First-principles data

* Li4CoSbO6 (C2): r²SCAN+rVV10, calibrated isomer shift of ¹²¹Sb 7.45 mm/s
* trigonal SbTe<sub>2</sub> (P-3m1), element: Sb: r²SCAN, calibrated isomer shift of ¹²¹Sb -4.62 mm/s